Simulation summary

PBEsol on HSE06 geometries predicts that an Al–Ga defect pair (Al_Si–Ga_Si) in alpha-quartz silicon dioxide (charge -1, spin 1/2, about C1 symmetry, nucleus: O with 1 Si at 1.58 Å and 1 Al at 1.70 Å, 2.71 Å from the atom with the most spin) has a Fermi contact hyperfine coupling a_iso of ¹⁷O of -0.92 MHz, a uniaxial hyperfine constant b of the oxygen-17 nucleus (A∥ = a + 2b) of -10.0 MHz, an oxygen-17 quadrupole coupling constant (QCC) of -3.11 MHz and an atomic spin population (Voronoi partitioning) of 0.062 electrons.
PBE0-D3(BJ)//ωB97X-D3(BJ) gives the gas-phase insertion Ti(CH3)2Cp2 + SiF2 → Ti(SiF2CH3)(CH3)Cp2 (remark: the same calculation in ωB97M-V missed its lab check on transition metals' reaction enthalpies) a 298 K reaction enthalpy of -236.6 kJ/mol.
r²SCAN ΔSCF on r²SCAN+rVV10 geometries gives a Ta atom (bonded to 5 Cl, and to N of the surface) of intact adsorbed TaCl5 on Si(100)-(2×1) slab with one NH2 at the same end of every dimer in a row and one H at the opposite end (surface coverage 0.85 nm⁻²) (remark: not checked against measurements; less sure, as electrons probably drifted into a level that the hole pulls down; less sure for a transition metal in a compound) a ΔBE(Ta 4f7/2) vs. gas-phase TaCl5 (reference Ta bonded to 5 Cl) of -3.24 eV and an electronic relaxation part of the tantalum 4f7/2 XPS shift, referenced to Ta attached to 5 Cl in TaCl5 vapour of -2.29 eV.
r²SCAN+rVV10//rev-vdW-DF2 gives AlCl3 adsorbed on (111)-oriented, Al/Sc-terminated Al3Sc after prior adsorption of 8.6 Cl atoms per nm² (in-plane cell area 1.16 nm²) (remark: the same calculation in rev-vdW-DF2 missed its lab check on clean surfaces; an adsorbed state may be short-lived) a ΔE_ads (negative for stable adsorption) of -0.38 eV.
r²SCAN gives a La–vacancy defect pair (La_Zr–V_O) in baddeleyite (zirconium dioxide) (charge +1, on the O site with 3 Zr at 2.05 to 2.16 Å, atom: O with 2 Zr at 2.00 to 2.11 Å and 1 La at 2.23 Å, 2.2 Å from the defect) a QTAIM atomic charge of O in the ground state of -1.29 e and a Δq_Bader(O) relative to the pristine bulk of 0.01 e.
r²SCAN+rVV10 predicts that Ta at the coincidence interface of Mo(110) with two sheets of graphene (one solute atom per 1.12 nm², matched at 16:22 surface cells, rotated by 6.2°, graphene strained by -0.1% and -2.6%) (remark: not checked against measurements; an idealized interface, with no sites tried inside the graphene) has an E_seg at the most favorable segregation site, relative to a substitutional site in bulk Mo (negative if bound) of -0.16 eV.
HSE06 on r²SCAN geometries gives a recoiling Al atom in AlAs (space group F-43m) (bonded to 4 As, 144-atom cell at 0 K, kicked about 3° off [100], 53° from pointing at a bonded neighbour, on a line that passes 1.8 Å from the As atom 4.3 Å ahead, one trajectory after a recoil of 24.8 eV) (remark: not checked against measurements) a maximum potential energy along the trajectory relative to the perfect crystal of 17.57 eV.
r²SCAN+rVV10 gives polar o-ZrO2 co-doped on the cation sublattice with La (6.25%) and Ta (6.25%) ((001) film with ε_xx = ε_yy = -2% in the film plane, one Zr28La2Ta2O64 SQS supercell, homogeneous reversal via space group Pbcm, O atoms traversing the cation planes) (remark: this method missed its lab check; real films switch at far lower fields) a theoretical intrinsic coercivity from the steepest slope of the polarization-reversal path, forward of 13.0 MV/cm and an intrinsic coercive field for backward switching, from the steepest slope of the energy path of 12.1 MV/cm.
r²SCAN+rVV10 gives an M-phase (P21/c) HfO2 (-111) film with 6 layers of metal ions and vacuum on both sides (with 2 H2O taken up on each face, doped with 1 La for Hf and 1 interstitial H per 44 Å² cell, dopants in the middle layers) (remark: not checked against measurements) an E_sol (from H2O and hexagonal La2O3, releasing m-HfO2) of 0.978 eV per La.
HSE gives interstitial H in amorphous In-Ga-Sn oxide (In:Ga:Sn = 4:1:1) (155-atom sample no. 2, Fermi level at the conduction band minimum, against ½H2) (remark: a learned potential made the glass; not checked against measurements) a minimum formation energy among the sites for charge +1 of -1.48 eV and a defect formation energy at the lowest-energy site (q = -1, only the hydride counted for q = -1) of 0.78 eV.
HISS gives an Al–N defect pair (Al_Ge–N_Ge) in germanium-I (net magnetization 1 μB (q = -1), 0 μB (q = -2)) (remark: one charge is never the lowest (negative U); such values missed their lab check) a lattice relaxation energy in charge state -1, starting from the relaxed structure of charge state -2 of 0.39 eV, a S_HR in charge state -1, from the geometry of charge state -2 of 24, an effective harmonic phonon energy of the q = -1 potential energy curve in the -1/-2 configuration coordinate diagram of 16 meV, a lattice relaxation energy in charge state -2, starting from the relaxed structure of charge state -1 of 0.33 eV, a S_HR in charge state -2, from the geometry of charge state -1 of 21 and an effective harmonic phonon energy of the q = -2 potential energy curve in the -1/-2 configuration coordinate diagram of 16 meV.
PBEsol on HSE06 geometries gives Os on Ga's site in wurtzite GaN (space group P63mc) (charge 0, spin 1/2, about Cs symmetry, nucleus: Ga with 4 N at 1.95 to 1.96 Å, 3.21 Å from the atom with the most spin) (remark: the isotropic part lacks core polarization) a Fermi contact term for ⁶⁹Ga of 80.6 MHz and an anisotropic part (A∥ − a_iso)/2 of the ⁶⁹Ga hyperfine interaction of 2.47 MHz.
PBEsol + Landauer transport gives tantalum at a Σ3 (112)[1-10] symmetrical tilt grain boundary in face-centered cubic rhodium (substitutional (Rh replaced), solute loading 5.65 atoms per nm²) (remark: the same calculation in r2SCAN missed its lab check on pure metals' clean boundaries; the solute hardly binds there; the solute's site lies off the boundary plane; may not be converged) an excess specific resistance relative to the clean boundary of 0.304 fΩ m², an areal resistance of 0.689 fΩ m², a 1 − T̄ (T̄ = mean electron transmission probability) of 61.3 % and a Landauer conductance divided by cross-sectional area of 0.8893 ×10¹⁵ S/m².
r²SCAN molecular dynamics gives one impact of a neutral 75 eV Ar atom on bare (0001) face of Ru (impact along the surface normal, aimed at 0.1 Å from the centre of the broadest gap between the top-lying atoms, b = 1.46 Å and b = 1.58 Å relative to two top Ru atoms, slab at 0 K) (remark: one trajectory, not a mean) a kinetic energy E_k of Ar after scattering from the surface of 8.80 eV, a retained energy fraction of reflected Ar of 11.7 %, a θ_out of reflected Ar w.r.t. the surface normal of 5 degrees and an angle through which the reflected Ar projectile is deflected from its original direction of 175 degrees.
HSE predicts that Mn on Ti's site in tetragonal SrTiO3 (space group I4/mcm) (net spin 3 μB at charge 0 and 4 μB at charge -1) (remark: the carrier changes its orbital on the way; depends on the cell's size; may include a distortion of the host itself; such barriers missed their lab check, and real ones can be far lower) has an electron capture barrier from Marcus theory (initial charge state 0) of 0.00 eV, a classical activation energy for hole capture at charge -1, from the CC diagram of 0.16 eV and a Marcus activation energy for hole capture by the defect in charge state -1 of 0.10 eV.
PBEsol on r²SCAN geometries gives Ag migration by the vacancy mechanism in VN (space group P-6m2) (on N's site, paired with a vacancy of N) (remark: not checked against measurements; an upper bound; activation energies built on it missed their lab check) a migration barrier within the (001) plane of 3.34 eV, an upper bound on the migration barrier for three-dimensional diffusion of 3.91 eV and an energy of the highest solute–vacancy exchange transition state above the lowest-energy solute–vacancy pair of 1.39 eV.
G0W0@ωB97X-D3(BJ)//ωB97X-D3(BJ) predicts that gaseous ZrCl3(dmae) (name: trichloro(2-dimethylaminoethoxo)zirconium) (remark: not checked against measurements) has an ionization energy of occupied level 7, counted from the highest, degenerate levels grouped of 12.5 eV, an ionization energy of occupied level 8, counted from the highest, degenerate levels grouped of 12.8 eV, an ionization energy of occupied level 9, counted from the highest, degenerate levels grouped of 13.8 eV, an ionization energy of occupied level 10, counted from the highest, degenerate levels grouped of 14.3 eV, an ionization energy of occupied level 11, counted from the highest, degenerate levels grouped of 14.9 eV and an ionization energy of occupied level 12, counted from the highest, degenerate levels grouped of 15.1 eV.
DD-RSH-CAM predicts that Pt at the Pb position (Pt_Pb) in tetragonal perovskite PTO (remark: a further charge may be stable; a charge may not be stable) has a most positive stable charge state of 4 e.
HSE06 ΔSCF on r²SCAN geometries predicts that an In atom (neighbours O at 2.11, 2.15, 2.21 and 2.32 Å; H at 1.80 Å; nearest metal Zn at 3.01 Å; 1.8 Å from the defect) at an O vacancy holding two H (charge 0; as two H on metals; the missing O was bonded to 1 In and 3 Zn; nearest metals Zn at 1.9 Å, Zn at 2.0 Å, In at 2.1 Å, Zn at 2.7 Å and Zn at 2.9 Å) in In-Zn-O in the amorphous phase (In:Zn at. ratio 1:2) (remark: not checked against measurements; a learned potential made the glass) has a ΔE_B(In 3d) with respect to the pristine-film In average of 0.16 eV.
HSE06 ΔSCF predicts that a Si atom (bonded to 1 H at 1.48 Å, 1 N at 1.81 Å and 2 C at 1.82 to 1.92 Å; 5.7 Å from the defect's centre; 0.7 Å into the 4H-SiC from the interface) at interstitial H (charge -1; 2.4 Å into the amorphous SiO2 from the interface) in a stack of 4H-SiC(11-20) surface covered with nitrided SiO2 (remark: atoms' shifts narrowly missed their lab check; one small model of the interface; the frozen core made Si's shifts 12% too large in test molecules) has a Si 2p chemical shift relative to the same atom in the absence of the defect of -1.00 eV.
B3LYP-D4/C-PCM predicts that the intermediate in the aqueous cleavage of the Si-O bond of Si(OSiH3)3-OSiH3 (a cluster model of SiO2) by HF2⁻ with NH4⁺ (3 further explicit waters, etchant at 1 mol/L, its parts already together, associative path; at this point: adduct) has a Si-O bond distance (bond to the leaving group) of 1.767 Å, an interatomic distance between Si and F in the new bond of 1.769 Å and an angle between the newly formed bond and the leaving-group bond of 178 degrees.
r²SCAN on HSE06 geometries predicts that Cd at the Hf position (Cd_Hf) in monoclinic hafnia (space group P2_1/c) (charge -1, spin 1/2, about C1 symmetry, nucleus: Hf with 7 O at 2.08 to 2.16 Å, 2.08 Å from the atom with the most spin) (remark: this charge is never the stable one; the isotropic part lacks core polarization) has an isotropic hyperfine coupling constant of ¹⁷⁷Hf of -21.0 MHz and a dipolar ¹⁷⁷Hf hyperfine coupling constant T (A∥ = a_iso + 2T) of 0.53 MHz.
r²SCAN+rVV10 gives one H2 molecule on free-standing monolayer 1H-MoSe2 with a vacancy of one Mo and three of its Se neighbours (cut from the upper face) (remark: r2SCAN+rVV10 missed its lab check on the few such cases measured; the defect has reconstructed, with an atom moved to another site; one such state, which may not be the lowest) a ΔE for dissociative chemisorption from the free gas of -0.241 eV.
r²SCAN gives Ag substituted at the Ta position in non-crystalline Ir45Ta55 (average over sites) (remark: not checked against measurements; a learned potential made the glass; only 2 sites gave a value) a substitution energy relative to bulk Ag and bulk Ta of 1.74 eV.
ωB97M-V/SMD//B3LYP-D4 predicts that the cleavage of the In–O bond by aqueous Cl⁻ in the In(OH)2(H2O)-OIn(OH)2(H2O) cluster model of In2O3 (3 additional explicit waters, etchant concentration 1 mol/L, via initial coordination of the entering group to the metal) (remark: this method missed its lab check; the metal has fewer neighbors than in many solids, so may react far more easily than its film; the metal may hold too few waters; ωB97M-V's barriers on metals are below measured ones; forms with a further bridge, which can be much lower, were left out) has a gas-phase electronic term ΔE‡_gas of the Gibbs energy of activation at 25 °C of 15.6 kJ/mol, a continuum solvation contribution to ΔG‡ at 25 °C of 17.8 kJ/mol, a ZPE correction to the activation free energy at 25 °C of 3.5 kJ/mol, a thermal enthalpy component of the free energy barrier at 25 °C of -5.1 kJ/mol and a −TΔS‡ at 25 °C of 10.2 kJ/mol.
r²SCAN+rVV10 gives an N atom (in H3NSi3; bonded to 3 Si, and to 2 Ta of the surface) of reacted trisilylamine (split into H3NSi3 (on Ta) and 6 × H (on Ta)) on Ta(110) (clean surface) (surface coverage 0.81 nm⁻²) (remark: other products may be lower) a N-Si bond length (min) of 1.79 Å, a longest N–Si bond of 1.91 Å, a minimum N–Ta bond distance to the substrate of 2.23 Å, a distance from N to the farthest surface Ta atom bonded to it of 2.28 Å and a vertical position with respect to the top non-H surface atom prior to adsorption of 1.8 Å.
r²SCAN with a full core hole gives an O atom (neighbours Ga at 1.86 Å (which has 4 O), Ga at 1.88 Å (4 O), Zn at 1.95 Å (4 O); 2.94 Å from the defect) at an O vacancy (charge +2; the missing O was bonded to 2 Ga and 1 Zn; nearest metals Ga at 2.3 Å, Ga at 2.5 Å, Ga at 2.6 Å, Zn at 3.1 Å and Ga at 3.4 Å) in Ga-Zn-O in the amorphous phase (Ga:Zn at. ratio 2:1) (remark: such values missed their lab check; a learned potential made the glass) an O K-edge absorption onset shift relative to the same atom without the defect of -0.03 eV and an E_centroid(with defect) − E_centroid(without defect) for the same atom's O K-edge absorption of 0.20 eV.
DD-PBE0 on HSE06 geometries predicts that Au at the Si position (Au_Si) in beta-silicon carbide (3C polytype, charge 0, spin 3/2, about Td symmetry, nucleus: C with 3 Si at 1.85 Å and 1 Au at 2.12 Å, 2.12 Å from the atom with the most spin, mean of 4 alike) has an isotropic ¹³C hyperfine coupling constant of 10.1 MHz, a b(¹³C) (where A∥ = a + 2b) of 10.3 MHz and an atomic spin population (Voronoi partitioning) of 0.380 electrons.
rev-vdW-DF2 gives the transition state for diffusion of H into the Pd(111) surface (the most weakly bound atom of an adsorbed layer of 15.1 H atoms/nm² (9 per cell), with the others left on the surface, between its most stable site up to 2.15 Å deep and that 2.15 to 4.3 Å deep) a maximum host displacement Δr_max due to all H atoms in the cell of 0.12 Å and an E_strain of the host lattice (whole cell, due to all H atoms) of 0.26 eV.
RPBE gives the clean TiC(100) surface with an adsorbed Nb_4 cluster (most stable structure located, not reacted with the substrate) (remark: the same calculation in r2SCAN+rVV10 missed its lab check; a cluster reacted with the surface in this method; the heaped form may be barely stable, or a saddle) an E_b/n relative to isolated adatoms (positive = attractive) of 0.96 eV, a formation energy per atom with respect to bulk metal of 1.15 eV, a binding energy per atom relative to free atoms (positive = bound) of 5.23 eV and a fragmentation energy into adsorbed clusters of 2 and 2 atoms of 2.09 eV.
ωB97M-V with measured sublimation enthalpies predicts that the reaction Ni(tmeda)Cl2(g) + H2O(g) → Ni(s) + tmeda(g) + 1/2 O2(g) + 2 HCl(g) (tmeda: tetramethylethylenediamine) (remark: this method missed its lab check) has a reaction enthalpy at 298 K of 3.63 eV.
r²SCAN gives an In atom (bonded to 5 O; to 6 O without the defect; 2.66 Å from the defect) at interstitial H (charge -1; as a hydroxyl; nearest metals In at 2.5 Å, In at 2.5 Å, Zn at 2.5 Å, In at 2.6 Å and In at 2.7 Å) in amorphous In-Ga-Zn oxide (In:Ga:Zn = 5:1:3) (remark: not checked against measurements; a learned potential made the glass; it may ionize in a larger cell; metals trap two of the electrons, and in HSE06 such forms are almost never as stable as charge +1; includes a lasting rearrangement of the glass; without the cell's charged background, about 0.2 eV higher per unit of positive charge; with the core hole its sign may differ) an initial-state chemical shift of the In 1s binding energy from its mean in the defect-free film of 0.18 eV and an In 1s binding energy shift in the initial-state approximation, relative to the same atom without the defect of 0.21 eV.